Computed values

Within HSE, CeLi3Se3 [R-3] is found to have a computed least direct gap of 3.73 eV.
Within r²SCAN, Ti5As3 [Pnma] is found to have a bulk modulus of 144 GPa.
Zn2Ca3Ba2 [Cmmm] was studied in r²SCAN, where its interband ε2 (3 eV) equals 4.8 and its interband ε2 (5 eV) equals 2.9.
Within r²SCAN, ZrBiSbO6 [P-31c] is found to have a distance to the next valence band of 1.06 eV.
Within r²SCAN, PbHBrF2 [P21/m] is found to have a computed band gap of 3.7 eV.
Within r²SCAN+rVV10, AlGaSe3 [Cmc21] is found to have a bulk modulus of 39 GPa.
Ga4Co5Fe [P4/mmm] was studied in r²SCAN, where its colour CIELAB (L*) equals 77, its colour CIELAB (a*) equals -2, its colour CIELAB (b*) equals 1 and its colour CIELAB (C*) equals 2.
GaBaPO [P3m1] was studied in r²SCAN, where its hole mass (in the ab plane) equals 0.37 m_e and its hole mass (along c) equals 2.5 m_e.
Within r²SCAN, CuRh5Fe4 [P4/mmm] is found to have a nearest neighbours (Fe–Rh) of 2.52 Å and a nearest neighbours (Rh–Cu) of 2.58 Å.
Within r²SCAN+U+rVV10, Fe3(O2)4(PO4)2 [P-1] is found to have an elastic constant (C44) of 8.5 GPa, an elastic constant (C55) of 8.1 GPa, an elastic constant (C66) of 15.6 GPa, an elastic constant (C14) of -0.5 GPa, an elastic constant (C15) of 3.2 GPa and an elastic constant (C16) of 4.4 GPa.
Ni2Fe3Ti(PO4)6 [R3] was studied in r²SCAN+U, where its hydrostatic bulk modulus equals 131 GPa.
Al4Si2O9HF3 [Pc] was studied in r²SCAN, where its field gradient Vzz (H) equals 4.20 ×10²¹ V/m², its field gradient's asymmetry (H) equals 0.10, its quadrupole coupling size (H) equals 0.290 MHz and its highest NQR line (H) equals 0.225 MHz.
Al2Ga9Mg [P6/mmm] was studied in r²SCAN, where its states at the Fermi level per eV per atom of its element (Ga 4s) equals 0.12, its states at the Fermi level per eV per atom of its element (Ga 4p) equals 0.31 and its states at the Fermi level per eV per atom of its element (Al 3p) equals 0.25.
Cs2AgNbS4 [Fddd] was studied in r²SCAN+rVV10 shifted to the HSE06 gap, where its refractive index at 589 nm (along a) equals 2.33, its refractive index at 589 nm (along b) equals 2.23 and its refractive index at 589 nm (along c) equals 2.20.
Within r²SCAN, RhRuBaP2 [I-4m2] is found to have a states at the Fermi level of 0.32 per eV per atom.
IrMgLa [Pnma] was studied in r²SCAN, where its states at Fermi level with spin-orbit coupling equals 0.48 per eV per atom and its cohesive energy with spin-orbit coupling equals 4.62 eV/atom.
AlBa2Se4 [P21/c] was studied in r²SCAN+rVV10, where its volume equals 30 Å³/atom.
KNpBr6 [C2/m] was studied in HSE, where its computed band gap equals 1.8 eV.
ScMoAl2 [Immm] was studied in r²SCAN, where its states at the Fermi level per eV per atom of its element (Sc 3d) equals 0.29, its states at the Fermi level per eV per atom of its element (Mo 4d) equals 0.57 and its states at the Fermi level per eV per atom of its element (Al 3p) equals 0.11.
Sn2CaSr [P4/mmm] was studied in r²SCAN, where its field gradient Vzz (Sr) equals -3.38 ×10²¹ V/m², its field gradient's asymmetry (Sr) equals 0.00, its quadrupole coupling size (Sr) equals 24.9 MHz, its highest NQR line (Sr) equals 4.15 MHz, its field gradient Vzz (Ca) equals -1.35 ×10²¹ V/m² and its field gradient's asymmetry (Ca) equals 0.00.
IrMg2Ca [Pnma] was studied in r²SCAN, where its field gradient Vzz (Ca) equals 3.73 ×10²¹ V/m², its field gradient's asymmetry (Ca) equals 0.89, its quadrupole coupling size (Ca) equals 3.68 MHz, its highest NQR line (Ca) equals 0.721 MHz, its field gradient Vzz (Mg) equals 2.42 ×10²¹ V/m² and its field gradient's asymmetry (Mg) equals 0.74.
ZnSc2S4 [Fd-3m] was studied in r²SCAN, where its elastic constant (C11) equals 119 GPa, its elastic constant (C12) equals 63.7 GPa and its elastic constant (C44) equals 45.0 GPa.
Within r²SCAN+rVV10, SnCaSr2S4 [P2/m] is found to have an energy of formation of -1.9 eV/atom.
Sc2FeGeC [P4/mmm] was studied in r²SCAN, where its interband ε2 (0.5 eV) equals 53, its interband ε2 (0.75 eV) equals 37, its interband ε2 (1 eV) equals 22, its interband ε2 (1.25 eV) equals 22, its interband ε2 (1.5 eV) equals 19 and its interband ε2 (2 eV) equals 14.